With rev-vdW-DF2, we obtain for the CCHCHCCCH$_2$CC/Ir(211) adsorption system a closest C(ads)–Ir(surf) contact of 1.89 angstrom and a d$_{max}$(C-C) within the adsorbate of 1.54 angstrom.